Calculated properties

| crystal | case | functional | remark | result |
|---|---|---|---|---|
| amorphous SiO2 with 4.1×10¹⁴ OH/cm² | reaction C6H6O3P* + H* → PhPO3H2 at a full inhibitor layer of phenylphosphonic acid (bound by PhPO3H2 + OH* → PC6H6O3* + H2O; 3.4 per nm²), 1.45 nm² supercell | ωB97M-V//r2SCAN+rVV10 | r2SCAN+rVV10 missed its lab check on layers' densities and losses; one patch of a glass that a learned potential made; the slab has a lower form | ΔE_rxn (adsorbed products) 2.17 eV; reaction energy to the separated products 3.69 eV; by-product desorption energy 1.53 eV |
| W(110) (clean surface) | reaction ZrCl4 → ZrCl3* + Cl* at a full inhibitor layer of aniline (bound by aniline → C6H6N* + ½ H2; 2.7 per nm²), 1.48 nm² supercell | r2SCAN+rVV10 | not checked against measurements | reaction energy from the separated reactants to the adsorbed products -1.37 eV |